Calculated properties

When a nanosheet of monoclinic ordered Hf0.8Ti0.2S2 (space group C2/m, #12) (2-layer slab) is calculated with DFT (LDA), the mean electron mass is 0.56 electron masses. We ran DFT-PBE on trigonal In2GaAl3P6 (space group P31m, #157) (remark: doubtful) and found that its mean electron mass is 0.34 electron masses. We ran PBE+D3(BJ) on monoclinic In6Se5S (space group Cm, #8) and found that its mean electron mass is 0.08 electron masses. When trigonal Sn3Si5GeC9 (space group P31m, #157) is calculated with DFT (LDA), the mean electron mass is 0.29 electron masses. When tellurobismuthite (Bi2Te3) is calculated with LDA (VWN), the mean electron mass is 0.09 electron masses. When it is measured, the electron mass is 0.58 m_e (tetradymite, density-of-states). When Sb2S3 (space group C2/m) is calculated with r2SCAN+D3(BJ), the mean electron mass is 0.36 electron masses. We ran RPBE on rhombohedral YScAl2O6 (space group R32, #155) and found that its mean electron mass is 3.47 electron masses. We ran PBEsol+D3 on orthorhombic ordered Mg0.75Zn0.25O (space group Cmmm, #65) and found that its mean electron mass is 0.30 electron masses.